Simulation summary

## YIn3N4 (space group Pm-3m)
DFT (PBE) results
bulk modulus: 153 GPa

## zinc telluride (space group R3m)
DFT-LDA results
hole mass (harmonic mean over directions): 0.196 m_e
expt.: ZnTe (F-43m): hole mass 0.68 m_e

## Sc3SbTe6 (space group R3m)
PBE+D3(BJ) results
density: 5.810 g/cm³
mean distance to the nearest neighbour: 2.889 Å
lattice constant a: 4.108 Å
lattice constant c: 59.98 Å
mean distance from the Sc site to its 6 nearest neighbours: 2.921 Å

## GaIn2As3 (space group Cmcm), under 6 GPa
DFT (PBE) results
density: 7.008 g/cm³
mean distance to the nearest neighbour: 2.677 Å
mean distance from the In site to its 5 nearest neighbours: 2.759 Å

## strontium hydride (space group Fm-3m)
HSE06@PBE results
calculated band gap: 1.74 eV

## GaB4N5 (space group R3m), ε_biax = +1% in the (10-10) plane
PET-OMat-S (machine-learned potential) results
volume: 7.1 Å³/atom

## hcp Mg (space group P63/mmc), -2.4% biaxial strain in the (11-20) plane, other dimensions held
EAM (force field) results
lowest optical phonon at the zone centre (negative if imaginary): 111.7 cm⁻¹

## Nb4CN3 (space group C2/m), C2/m order
r2SCAN meta-GGA results
density of states within about 0.4 eV of the Fermi level: 0.318 states/eV per atom

## chalcopyrite magnesium silicon phosphide, biaxially strained by +3% in the (001) plane, cell otherwise fixed
DFT (PBE) results
hole mass (harmonic mean over directions): 0.326 m_e
energy relative to the unstrained cell: 18.72 meV/atom
mean in-plane stress, positive in tension: 4.472 GPa

## ZrMoC2 (space group R-3m), uniaxially strained by -3.6% along [0001], zero transverse strain
CHGNet 0.3.0 (machine-learned potential) results
energy relative to the unstrained cell: 15.33 meV/atom
uniaxial stress, positive in tension: -12.26 GPa

## hexagonal WSi2 (space group P6222), -3.6% biaxial strain in the (0001) plane
optB88-vdW results
lowest optical phonon at the zone centre (negative if imaginary): 149.5 cm⁻¹

## hexagonal germanium dioxide, uniaxial strain ε = -1.5% along [1-100]
DFT (PBEsol) results
mean electron mass: 0.40 m_e